Simulation summary

crystal	space group	case	method	remark	result
hafnon (hafnium silicate)	-	complex formed by a boron substitutional on silicon and a lanthanum substitutional on hafnium (B(Si)–La(Hf)), in its lowest form at each charge	HSE06	the pair may not be bound; not checked against measurements	shift of the defect formation energy on -1.5% hydrostatic volume change, q = -2, Fermi level pinned at the valence band maximum 254 meV; shift of the defect formation energy on +1.5% hydrostatic volume change, q = -2, Fermi level pinned at the valence band maximum -259 meV; formation energy at -2% (001) biaxial strain relative to the unstrained crystal, charge state -2, Fermi level at the valence band maximum 521 meV; formation energy at +2% (001) biaxial strain relative to the unstrained crystal, charge state -2, Fermi level at the valence band maximum -537 meV; ΔE_form (-1% strain, uniaxial stress ∥ [100], q = -2, EF at VBM, most stable orientation) 120 meV; ΔE_form (+1% strain, uniaxial stress ∥ [100], q = -2, EF at VBM, most stable orientation) -129 meV
aluminum nitride	-	complex formed by a scandium substitutional on aluminum and the nitrogen self-interstitial (Sc(Al)–N(i)), in its lowest form at each charge	HSE06	not checked against measurements	shift of the defect formation energy on -1.5% hydrostatic volume change, q = -1, Fermi level pinned at the valence band maximum 334 meV; shift of the defect formation energy on +1.5% hydrostatic volume change, q = -1, Fermi level pinned at the valence band maximum -326 meV; formation energy at -2% (001) biaxial strain relative to the unstrained crystal, charge state -1, Fermi level at the valence band maximum 1144 meV; formation energy at +2% (001) biaxial strain relative to the unstrained crystal, charge state -1, Fermi level at the valence band maximum -1111 meV; ΔE_form (-1% strain, uniaxial stress ∥ [100], q = -1, EF at VBM, most stable orientation) 200 meV; ΔE_form (+1% strain, uniaxial stress ∥ [100], q = -1, EF at VBM, most stable orientation) -209 meV
ordered Hf0.5Zr0.5O2	Pc, #7	complex formed by a fluorine substitutional on oxygen and a titanium substitutional on hafnium (F(O)–Ti(Hf)), an ordered alloy, in its lowest form at each charge	HSE06	not checked against measurements	shift of the defect formation energy on -1.5% hydrostatic volume change, q = +1, Fermi level pinned at the valence band maximum -80 meV; shift of the defect formation energy on +1.5% hydrostatic volume change, q = +1, Fermi level pinned at the valence band maximum 58 meV; formation energy at -2% (001) biaxial strain relative to the unstrained crystal, charge state +1, Fermi level at the valence band maximum -168 meV; formation energy at +2% (001) biaxial strain relative to the unstrained crystal, charge state +1, Fermi level at the valence band maximum 27 meV; change in defect formation energy at -1% strain under uniaxial stress along [100], charge state +1, Fermi level at the VBM 16 meV; change in defect formation energy at +1% strain under uniaxial stress along [100], charge state +1, Fermi level at the VBM -27 meV
β-Ga2O3	C2/m	C on O's site next to Sn on Ga's site, in its lowest form at each charge	HSE06	not checked against measurements	shift of the defect formation energy on -1.5% hydrostatic volume change, q = +1, Fermi level pinned at the valence band maximum 191 meV; shift of the defect formation energy on +1.5% hydrostatic volume change, q = +1, Fermi level pinned at the valence band maximum -186 meV; formation energy at -2% (001) biaxial strain relative to the unstrained crystal, charge state +1, Fermi level at the valence band maximum 718 meV; formation energy at +2% (001) biaxial strain relative to the unstrained crystal, charge state +1, Fermi level at the valence band maximum -576 meV; change in defect formation energy at -1% strain under uniaxial stress along [100], charge state +1, Fermi level at the VBM 134 meV; change in defect formation energy at +1% strain under uniaxial stress along [100], charge state +1, Fermi level at the VBM -126 meV
gallium nitride	-	complex formed by a manganese substitutional on gallium and lithium at an interstitial site (Mn(Ga)–Li(i)), in its lowest form at each charge	HSE06	not checked against measurements	formation energy change ΔE_form of the defect in charge state 0 for a -1.5% hydrostatic change in cell volume 154 meV; formation energy change ΔE_form of the defect in charge state 0 for a +1.5% hydrostatic change in cell volume -152 meV; change in defect formation energy at -2% biaxial strain in the (001) plane for charge state 0 335 meV; change in defect formation energy at +2% biaxial strain in the (001) plane for charge state 0 -342 meV; ΔE_form (-1% strain, uniaxial stress ∥ [100], q = 0, most stable orientation) 48 meV; ΔE_form (+1% strain, uniaxial stress ∥ [100], q = 0, most stable orientation) -63 meV
α-quartz silica	-	complex formed by a tin substitutional on silicon and a zirconium substitutional on silicon (Sn(Si)–Zr(Si)), in its lowest form at each charge	HSE06	the supercell may bias an open shell's anisotropy; not checked against measurements	shift of the defect formation energy on -1.5% hydrostatic volume change, q = +1, Fermi level pinned at the valence band maximum 41 meV; shift of the defect formation energy on +1.5% hydrostatic volume change, q = +1, Fermi level pinned at the valence band maximum -26 meV; formation energy at -2% (001) biaxial strain relative to the unstrained crystal, charge state +1, Fermi level at the valence band maximum 106 meV; formation energy at +2% (001) biaxial strain relative to the unstrained crystal, charge state +1, Fermi level at the valence band maximum -34 meV; ΔE_form (-1% strain, uniaxial stress ∥ [100], q = +1, EF at VBM, most stable orientation) -29 meV; ΔE_form (+1% strain, uniaxial stress ∥ [100], q = +1, EF at VBM, most stable orientation) -41 meV
monoclinic zirconia	P21/c, #14	complex formed by a lanthanum substitutional on zirconium and hydrogen at an interstitial site (La(Zr)–H(i)), in its lowest form at each charge	HSE06	not checked against measurements	formation energy change ΔE_form of the defect in charge state 0 for a -1.5% hydrostatic change in cell volume 304 meV; formation energy change ΔE_form of the defect in charge state 0 for a +1.5% hydrostatic change in cell volume -320 meV; change in defect formation energy at -2% biaxial strain in the (001) plane for charge state 0 450 meV; change in defect formation energy at +2% biaxial strain in the (001) plane for charge state 0 -551 meV; change in defect formation energy at -1% strain under uniaxial stress along [100], charge state 0 108 meV; change in defect formation energy at +1% strain under uniaxial stress along [100], charge state 0 -120 meV
silicon	-	complex formed by bismuth at a substitutional site and fluorine at an interstitial site (Bi(Si)–F(i)), in its lowest form at each charge	HSE06	the pair may not be bound	shift of the defect formation energy on -1.5% hydrostatic volume change, q = +2, Fermi level pinned at the valence band maximum 272 meV; shift of the defect formation energy on +1.5% hydrostatic volume change, q = +2, Fermi level pinned at the valence band maximum -263 meV; change in defect formation energy at +2% biaxial strain in the (001) plane, most favorable orientation, charge state +2, Fermi level at the VBM -119 meV; ΔE_form (-1% strain, uniaxial stress ∥ [110], q = +2, EF at VBM, most stable orientation) 208 meV; ΔE_form (+1% strain, uniaxial stress ∥ [110], q = +2, EF at VBM, most stable orientation) -72 meV